compound & space group & system & functional & isomer shift at Sb nuclei (InSb standard) [mm/s] & Sb quadrupole coupling constant [mm/s] & main component Vzz of the EFG tensor at Sb [×10²¹ V/m²] & quadrupole asymmetry parameter for antimony \\
\hline
tetragonal RhTl4SbCl12 & P4/mmm & 121Sb nuclear gamma resonance (NGR) spectrum & r²SCAN+rVV10 & 4.29 & -1.41 & 3.21 & 0.00 \\
orthorhombic RhCaSb & Pnma & 121Sb nuclear gamma resonance (NGR) spectrum & r²SCAN & 1.81 & -4.70 & 10.7 & 0.09 \\
hexagonal RhCa6Sb2 & P-62m & 121Sb nuclear gamma resonance (NGR) spectrum & r²SCAN+rVV10 & 1.45 & 0.68 & -1.54 & 0.00 \\
Ba5Sb2O2 & C2/m & 121Sb Mössbauer spectrum & r²SCAN+rVV10 & 1.02 & -0.87 & 1.99 & 0.29 \\
hexagonal Ni2La2SbAs & P-6m2 & 121Sb nuclear gamma resonance (NGR) spectrum & r²SCAN & 2.24 & 0.35 & -0.81 & 0.00 \\
BaSrMgSbAs & Cmc21 & 121Sb Mössbauer spectrum & r²SCAN+rVV10 & 1.34 & 3.61 & -8.24 & 0.06 \\
tetragonal Ni2CaSb2 & I4/mmm & 121Sb nuclear gamma resonance (NGR) spectrum & r²SCAN & 1.39 & -8.93 & 20.4 & 0.00 \\
orthorhombic Ca3SbAs & Pmmn & 121Sb nuclear gamma resonance (NGR) spectrum & r²SCAN+rVV10 & 1.29 & 4.15 & -9.46 & 0.36 \\
hexagonal Ni2La2SbP & P-6m2 & 121Sb nuclear gamma resonance (NGR) spectrum & r²SCAN & 2.23 & -0.47 & 1.06 & 0.00 \\
rhombohedral CuK2Rb3Sb2 & R-3m & 121Sb nuclear gamma resonance (NGR) spectrum & r²SCAN+rVV10 & 1.26 & -0.54 & 1.24 & 0.00 \\
tetragonal SnRh2BaSb & P4/nmm & 121Sb nuclear gamma resonance (NGR) spectrum & r²SCAN & 1.42 & 1.10 & -2.52 & 0.00 \\
tetragonal FeSbO4 & I-4m2 & 121Sb nuclear gamma resonance (NGR) spectrum & r²SCAN & 8.19 & 5.39 & -12.3 & 0.00 \\